Calculated properties

- FeSi-type PtGa(1 1 0) surface: r2SCAN work function 4.79 eV
- orthorhombic Zr3Ga2Ge3Te(0 0 1) surface (space group Pmmn): r2SCAN work function 4.73 eV
- cubic WFeSi(1 1 0) surface (space group F-43m), NSP calculation: r2SCAN work function 4.67 eV
- tetragonal Hf2TaSi2(2 0 1) surface (space group P4/mbm): PBEsol work function 4.38 eV
- LuCoSi (space group Pnma), (101) surface: r2SCAN work function 3.11 eV
- rhombohedral MgTaN2(10-14) surface (space group R-3m): r2SCAN work function 2.50 eV
- hexagonal YNi3Cu2(11-20) surface (space group P6/mmm), NSP calculation: r2SCAN work function 4.10 eV
- UCo2B2 (space group I4/mmm), (105) surface, no spin: PBEsol work function 3.74 eV
- Ti2Os (space group I4/mmm), (105) surface: r2SCAN work function 4.15 eV
- Sb4Te (space group R-3m), (0001) surface: r2SCAN+D4 work function 4.14 eV
- monoclinic SmRu2Si2(1 0 -1) surface (space group P21/m): r2SCAN work function 3.63 eV
- trigonal Ba4RhPd3(10-10) surface (space group P-3m1): r2SCAN work function 1.72 eV